Al3 Ga1 In4 P8 (Cm, No. 8), neutral vacant In site (VIn) (site 3 of 3), 32-atom cell; r2SCAN meta-GGA; mean outward NN displacement Δr around the defect -0.783 Å; largest host-atom relaxation distance 2.374 Å
Mo1 N2 Ti1 (P6_3/mmc, No. 194), neutral Ti-on-Mo antisite (TiMo), 32-atom cell; r2SCAN meta-GGA; mean outward NN displacement Δr around the defect -0.007 Å; largest host-atom relaxation distance 0.019 Å
TiNbCo8Al2 (P3m1), neutral Al-on-Co antisite (site 4 of 4), 36-atom cell; r2SCAN meta-GGA (remark: doubtful); mean outward NN displacement Δr around the defect 0.027 Å; largest host-atom relaxation distance 0.086 Å
Y8PSe4S3 (R-3m), neutral S vacancy, 32-atom cell; r2SCAN meta-GGA; mean outward NN displacement Δr around the defect 0.014 Å; largest host-atom relaxation distance 0.035 Å
SrSc2O4 (Cmcm), neutral O vacancy (next to 4 Sc), 42-atom cell; r2SCAN meta-GGA; mean outward NN displacement Δr around the defect 0.062 Å; largest host-atom relaxation distance 0.064 Å
Mn12Ge5 (R32), neutral Ge vacancy (11-fold site), 34-atom cell; r2SCAN meta-GGA; mean outward NN displacement Δr around the defect -0.100 Å; largest host-atom relaxation distance 0.765 Å
Cd2 O1 Te1 (I-42d, No. 122), neutral vacant O site (VO), 32-atom cell; r2SCAN meta-GGA; mean outward NN displacement Δr around the defect -0.196 Å; largest host-atom relaxation distance 0.205 Å
Al1 Pt1 Th1 (P31m, No. 157), neutral vacant Pt site (VPt) (9-fold site), 54-atom cell; r2SCAN meta-GGA; mean outward NN displacement Δr around the defect -0.004 Å; largest host-atom relaxation distance 0.071 Å